Calculated properties

Crystal  System  Method  Remark  Bader charge on Ne [e]  Maximum atomic displacement of the glass [Å]  Distortion energy of the glass matrix [eV]  Host distortion energy retained after the gas is removed [eV]
Sc2O3 with an amorphous structure  one Ne atom, at one cell's bottleneck, in a ring of 5 Sc and 5 O atoms, centred 1.52 Å from the nearest atom of the undisturbed glass, closest contact Ne to Sc 2.18 Å, at the transition state  r2SCAN+rVV10  a learned potential made the glass; bonds of the glass change; one of the path's saddles is unconfirmed, so the barrier may be too low; a lower path may be missing  -0.07  1.38  1.29  0.44